Simulation summary

## cubic Cs₂CdSnBr₆ (Fm-3m)
PBEsol results
bulk modulus: 26 GPa

## orthorhombic W₂IrNi (Pmm2)
HSE06 results
bulk modulus: 331 GPa

## triclinic KAuSe₂O₈ (P-1)
PBEsol results
bulk modulus: 11 GPa

## tetragonal NiAgZn₅ (P4/mmm)
MACE-MPA-0 (machine-learned potential) results
bulk modulus: 82 GPa

## VTiGe (P-62m)
PBEsol results
bulk modulus: 159 GPa

## Ca5As5P3 (Cm)
PET-OMAD-S+D3(BJ) (machine-learned potential) results
bulk modulus: 56 GPa

## W2SeSTe2 (Pm)
rVV10 results
bulk modulus: 47 GPa

## LaIrH6 (R-3m)
MACE-MPA-0 (machine-learned potential) results
bulk modulus: 69 GPa

## ZrIr2Pt (P4/mmm)
HSE12s results
bulk modulus: 292 GPa

## monoclinic Y₄AlGaN₆ (C2/m)
PET-OMat-S (machine-learned potential) results
bulk modulus: 159 GPa

## thortveitite (Sc2Si2O7) (C2/m)
PBEsol results
bulk modulus: 167 GPa

## tetragonal Ag₃Cu (I4/mmm)
PBEsol results
bulk modulus: 128 GPa